GeSiO4 (I41md), +2% uniaxial strain along [110] by PBEsol => strain energy 2.385 meV/atom, σ (uniaxial, tension positive) 4.471 GPa
Be1 Te4 Zn3 (P-43m, #215), -3% equibiaxial strain in (001) by r2SCAN => strain energy 12.57 meV/atom, average in-plane stress (tensile positive) -2.583 GPa
hexagonal zinc telluride (P63mc, #186), shear strain of +2.4% between the [11-20] and [0001] directions by MS2 => strain energy 0.841 meV/atom, τ_shear 0.424 GPa
wurtzite gallium phosphide (P63mc, #186), -1.5% equibiaxial strain in (11-20) by r2SCAN => strain energy 5.893 meV/atom, average in-plane stress (tensile positive) -2.999 GPa